First-principles data

compound, symmetry, system, functional, calculated bandgap energy [eV]
tetragonal lead titanate, -, uniaxial [001] strain of +1.6%, GW (G₀W₀@PBE), 3.4
MoReS₄, -, "sheet, +0.5% uniaxial strain along the shortest lattice vector", GGA-PBE, 0.0
AlTaO4, C2/m, -, mBJ, 5.3
InScN₂, "P3m1, no. 156", "ordering with P3m1 symmetry, 38% of pairs unlike", LDA, 1.1
Sc₂Ge₂Se₅, "P3̄m1, no. 164", -, GW (G₀W₀@PBE), 1.1
K₂CuAs, "Cmcm, no. 63", 1.5 GPa, PBEsol0, 2.6
PZT 50/50, "R3m, no. 160", -, HSE06, 4.0
GeSi₂N₄, "Imma, no. 74", +1.6% (001) biaxial strain, GGA-PBEsol, 1.8
SnSb₂Te₄, -, sheet, r²SCAN, 0.8
RuNi2Si6, P-3m1, +0.8% biaxial strain in the (0001) plane, GGA-PBE, 0.0
SnSiGe₂, "P4̄m2, no. 115", -, r2SCAN+rVV10, 0.3
cubic strontium zirconate, "Pm3̄m, no. 221", 5 GPa, GGA-PBEsol, 3.4